Computed values

compound	symmetry	case	method	result
Be4HgPo4Te	I-4, No. 82	H in an interstitial position (H_i)	r2SCAN, against HSE06's band edges	donor ionisation energy (E_C − E_D) 1.39 eV; acceptor ionisation energy (E_A − E_V) 0.45 eV; trap depth of the deepest defect level, relative to the nearest band edge 0.45 eV; defect formation energy of interstitial hydrogen in the +1 charge state for E_F at the top of the valence band 1.32 eV
Al5C20N4PSi18	Pm, No. 6	-	r2SCAN	G-modulus 182 GPa; Young's modulus 428 GPa
OsRhY2	Fm-3m, No. 225	(111) facet	r2SCAN	surface energy σ 1.7 J/m²
AlCd2Cl4Sb	I4_1/a, No. 88	-	r2SCAN+rVV10	ΔH_f -1.2 eV/atom
MgGeAs2 (magnesium germanium diarsenide)	I-42d, No. 122	-	r2SCAN	ionisation energy of a hydrogen-like donor 10.3 meV; orbit radius of a donor electron in the hydrogenic model 57.9 angstrom; ε_static (point-charge screening) 12.1
A15 Nb3Pt	Pm-3n	(100) surface	r2SCAN	E_vac − E_F 4.1 eV
Ca7O32RaW8	P-4, No. 81	-	r2SCANh	calculated E_gap 5.5 eV
RbZr10O4N8	P2/m	-	r2SCAN	theoretical density 6.20 g/cc; energy relative to competing phases 36 meV per atom; cohesive energy 6.97 eV/atom; density of states at the Fermi level 0.14 per eV per atom
OsSi2P4	P21	-	r2SCAN	G-modulus 105 GPa; Young's modulus 255 GPa
F5KOTe	P4/nmm, No. 129	-	r2SCAN	calculated E_gap 4.1 eV
GeNiP	P2_1/c, No. 14	-	r2SCAN	ΔH_f -0.3 eV/atom
BeN2O6	I-42d, No. 122	-	r2SCAN+rVV10	G-modulus 4 GPa; Young's modulus 10 GPa